DFT results

[r²SCAN] Co1 La1 Sb2 [P4/nmm], neutral vacancy on the Sb sublattice (8-fold site), 32-site supercell: density of states within about 0.4 eV of the Fermi energy = 0.548 states/eV per atom, near-EF spin polarization = -23.82 %, net spin magnetization integrated over the cell = 10.32 Bohr magnetons, maximum local spin moment = 1.386 Bohr magnetons
[r²SCAN] NiBi2F8, neutral Bi vacancy in a sheet, 33-atom cell: net spin magnetization integrated over the cell = 7 Bohr magnetons, maximum local spin moment = 1.946 Bohr magnetons
[GGA-PBEsol] Mg2 Ni2 Sc3, thin film exposing the (110) face, around 11 Å in thickness, indices relative to the ordered structure's axes, outermost Mg exchanged for Cd: avg. NN distance rNN = 2.622 Å, geometric thickness (center to center of the outermost atoms) = 9.635 Å, distance from a substituent to the closest unsubstituted atom of the slab = 2.669 Å
[GGA-PBEsol] ZrCuSn [P31m], neutral Sn-on-Zr antisite, 27-atom cell: density of states within about 0.4 eV of the Fermi energy = 0.461 states/eV per atom
[HSE06+D3(BJ)] ordered GaSe0.75S0.25 [Pmc2_1], P at the Se position (site 3 of 3), 1 of 12 replaced (remark: doubtful: it includes the strain energy of another functional's geometry): energy of substitution = 1.98 eV
[MACE-MPA-0 (machine-learned potential)] C4 Sc2 Ta3 [C2/m] (remark: without LO-TO splitting): maximum zone-center phonon frequency (no LO-TO splitting) = 648 cm⁻¹
[GGA-PBEsol] Ca1 Ir3 Ti2 [P4/mmm], (110) facet, 8.6 Å thick: electron work function = 4.01 eV
[GGA-PBEsol] MgY3Ir2 [P4/mmm], (101) surface, 9.9 Å film: γ_surf = 1.56 J/m²